With r²SCANh, we obtain for Mg16TcAs7N24 [Pm] a net magnetic moment of 0.04 μB per atom.
Calculations on aluminum vanadium oxide (AlVO₃) [R3c] with DFT-HSE06 yield a formation energy of -2.92 eV per atom.
With DFT-r2SCAN, we obtain for La₄GeN₂ [Cmcm] a shear modulus of 36 GPa and a Young's modulus of 94 GPa.
With DFT-HSE06, we obtain for Zr₂GeO₆ [P321] a theoretical band gap of 5.00 eV.
With r²SCAN+rVV10, we obtain for indium tin telluride (In₄SnTe₄) [Pa-3] a volume of 33.9 Å³ per atom.
With DFT-HSE06, we obtain for Ca₃Ga₃TaSi₂O₁₄ [P321] a formation energy of -2.77 eV per atom.
With DFT-PBEsol, we obtain for the (11-1) surface of TaW3B4 [Pm] a surface energy of 3.09 J/m².
Calculations on Zn₂Si₃O₈ [P4₃32] with DFT-r2SCAN yield an energy above competing phases of 112 meV/atom.